According to WC, monoclinic Na2YAsO4 (space group P2/m) has a mean electron effective mass of 0.45 m_e.
According to r2SCAN, trigonal Ba2Rh (space group P-3m1) (remark: without LO-TO splitting) has a highest zone-center phonon frequency of 102 cm-1.
According to LDA, Ti2Ir3Ga (space group P4/mmm) has a density of states within about 0.2 eV of the Fermi level of 1.075 states/eV per atom.
According to r2SCAN, Ca2Y2AgAuTe6 (space group Amm2) (remark: doubtful) has a mean electronic relative permittivity of 8.965 and a long-wavelength refractive index (mean over directions) of 2.994.
At the PBEsol level, rhombohedral ZnInAsS (space group R3m) shows a volume of 23.9 Å³/atom.
At the r2SCAN level, tetragonal Ir2PtNi (space group I-4m2) (-0.75% isotropic strain within the (001) plane) shows a volume of 13.5 Å³/atom.
According to SevenNet-0 (machine-learned potential), TiZn2 (space group P-62m) has a shear modulus (Hill average) of 31.61 GPa, a Young's modulus (Hill average) of 86.20 GPa, an elastic constant C11 of 154.7 GPa, an elastic constant C12 of 94.76 GPa, an elastic constant C13 of 84.69 GPa and an elastic constant C33 of 122.7 GPa.
At the r2SCAN level, orthorhombic Ti6Nb3Ni2Pd (space group Cmmm) shows a volume of 15.7 Å³/atom.